DFT results

According to HSE06 on r2SCAN geometries, a Ga atom (bonded to 4 O at 1.83 to 1.87 Å) in low-density non-crystalline InGaZnO4 (mass density 4.75 g/cm³) (defect-free quenched configuration #8) (remark: such values missed their lab check; a learned potential made the glass) has a C_Q (e²qQ/h) of ⁷¹Ga of 24.6 MHz. At the DFT-r2SCAN level, a Ga atom (bonded to 5 O; to 6 O without the defect; 3.72 Å from the defect) at interstitial H (charge -1; as H on metal; nearest metals Ga at 1.5 Å, Ga at 2.5 Å, In at 2.5 Å, Ga at 3.0 Å and Ga at 3.2 Å) in amorphous In-Ga oxide (In:Ga = 1:5) (remark: such values missed their lab check; a learned potential made the glass; usually not the lowest form at this charge; includes a lasting rearrangement of the glass) shows a C_Q (e²qQ/h) of ⁷¹Ga of -9.6 MHz and an electric field gradient asymmetry parameter of 0.81. According to HSE06 on r2SCAN geometries, a Ga atom (bonded to 5 O; 3.55 Å from the defect) at interstitial H (charge -1; as a hydroxyl; nearest metals Zn at 2.4 Å, Zn at 2.5 Å, Zn at 2.6 Å, Zn at 2.8 Å and Ga at 2.8 Å) in amorphous Ga-Zn oxide (Ga:Zn = 2:1) (remark: such values missed their lab check; a learned potential made the glass; metals trap two of the electrons, and in HSE06 such forms are almost never as stable as charge +1; includes a lasting rearrangement of the glass) has a C_Q (e²qQ/h) of ⁷¹Ga of -17.3 MHz. At the HSE06 on r2SCAN geometries level, a Ga atom (bonded to 4 O; 3.69 Å from the defect) at an O vacancy holding two H (charge +2; as one H on metal and a hydroxyl; the missing O was bonded to 2 In, 1 Ga and 1 Zn; nearest metals Ga at 1.7 Å, In at 2.2 Å, Zn at 2.6 Å, In at 2.7 Å and Ga at 3.7 Å) in a-InGaZnO (In:Ga:Zn = 1:3:2) (remark: such values missed their lab check; a learned potential made the glass) shows a C_Q (e²qQ/h) of ⁷¹Ga of -19.4 MHz. According to DFT-r2SCAN, a Ga atom (neighbours O at 1.89, 1.93, 1.94 and 2.05 Å; H at 1.63 Å; nearest metal Zn at 3.18 Å; 1.63 Å from the defect) at an O vacancy holding one H (charge -1; as H on metal; the missing O was bonded to 2 In and 2 Ga; nearest metals Ga at 1.8 Å, Ga at 2.2 Å, In at 2.3 Å, In at 2.3 Å and Ga at 3.4 Å) in amorphous In-Ga-Zn oxide (In:Ga:Zn = 4:1:1) (remark: such values missed their lab check; a learned potential made the glass; the structure isn't a minimum in HSE06; it may ionize in a larger cell; metals trap two of the electrons, and in HSE06 such forms are almost never as stable as charge +1) has a C_Q (e²qQ/h) of ⁷¹Ga of 8.5 MHz and an electric field gradient asymmetry parameter of 0.57. At the DFT-r2SCAN level, a Ga atom (bonded to 4 O; 3.14 Å from the defect) at an O vacancy (charge +2; the missing O was bonded to 2 Ga and 1 Zn; nearest metals Zn at 2.7 Å, Ga at 2.7 Å, Ga at 3.1 Å, Zn at 3.7 Å and Ga at 3.8 Å) in amorphous Ga-Zn oxide (Ga:Zn = 1:1) (remark: such values missed their lab check; a learned potential made the glass) shows a C_Q (e²qQ/h) of ⁷¹Ga of 12.7 MHz and an electric field gradient asymmetry parameter of 0.20. According to HSE06 on r2SCAN geometries, a Ga atom (bonded to 4 O; 2.42 Å from the defect) at interstitial H (charge -1; as a hydroxyl; nearest metals Ga at 2.4 Å, Ga at 2.7 Å, Ga at 2.8 Å, Ga at 2.9 Å and Ga at 3.1 Å) in Ga2O3 in the amorphous state (remark: such values missed their lab check; a learned potential made the glass; metals trap two of the electrons, and in HSE06 such forms are almost never as stable as charge +1) has a C_Q (e²qQ/h) of ⁷¹Ga of -28.1 MHz. At the LAK on r2SCAN geometries level, a Ga atom (bonded to 5 O; 2.56 Å from the defect) at interstitial H (charge +1; as a hydroxyl; nearest metals Ga at 2.4 Å, Ga at 2.6 Å, Ga at 2.6 Å, Ga at 2.8 Å and Ga at 3.4 Å) in amorphous Ga-Zn mixed oxide with a molar Ga-to-Zn ratio of 5:1 (remark: such values missed their lab check; a learned potential made the glass; includes a lasting rearrangement of the glass; the sign means little, as η is near 1) shows a C_Q (e²qQ/h) of ⁷¹Ga of -18.3 MHz.